Compound, Symmetry, Theory, Result
PPd₈Sb₂, C2/m, DFT-r2SCAN, PDOS(EF) of palladium 4d orbitals per eV per atom of Pd 0.28; PDOS(EF) of antimony 5s orbitals per eV per atom of Sb 0.072; PDOS(EF) of antimony 5p orbitals per eV per atom of Sb 0.43; PDOS(EF) of phosphorus 3p orbitals per eV per atom of P 0.41
CoCr₂Mn, F-43m, DFT-r2SCAN, Cr 3d orbital occupancy per atom 5.1; normalized first moment of the occupied Cr 3d projected density of states about EF -2.17 eV; Mn 3d orbital occupancy per atom 5.7; normalized first moment of the occupied Mn 3d projected density of states about EF -2.62 eV; Co 3d orbital occupancy per atom 7.8; normalized first moment of the occupied Co 3d projected density of states about EF -1.94 eV
Al₃NiSc₂, P6₃/mmc, DFT-r2SCAN, "ωp 2.74 eV; RMS Fermi velocity 2.64 ×10⁵ m/s; λ × ρ0 19.1 ×10⁻¹⁶ Ω m²; lowest free-carrier plasma energy 2.45 eV; ωp,max 3.25 eV; electrical resistivity times electron mean free path (ρ·λ) for transport along the best axis 13.3 ×10⁻¹⁶ Ω m²"
CoHfPtZn, F-43m, DFT-r2SCAN, 11 component of the elastic stiffness tensor in Voigt notation 223 GPa; 12 component of the elastic stiffness tensor in Voigt notation 151 GPa; 44 component of the elastic stiffness tensor in Voigt notation 90.9 GPa